| Compound | Space group | System | Functional | Remark | Result |
|---|---|---|---|---|---|
| As7 Nd8 O32 Si1 | I222 | - | HSE06 | 4f levels left out | calculated VBM–CBM gap 1.09 eV |
| As12 Co3 Ni1 | R-3 | - | r2SCAN | - | B_0 118 GPa |
| Cs1 Cu6 O8 | Cmmm | - | r2SCAN | - | B_0 63 GPa |
| Cs2SnTe3 | P-1 | (101) surface | r2SCAN | perhaps lowered by a distortion | surface energy 0.09 J m⁻² |
| CuAu-ordered GaAlAs2 | P-4m2 | - | r2SCAN | - | formation energy per atom -0.54 eV/atom |
| DyCo2In | Pmma | (001) surface | r2SCAN | - | workfunction 4.03 eV |
| Al1 La1 N4 Pr2(110) surface | Ima2 | - | r2SCAN+rVV10 | - | surface energy 1.25 J m⁻² |
| inverse spinel CuGa2O4(121) surface | Imma | - | r2SCAN+U+rVV10 | - | surface energy 1.65 J m⁻² |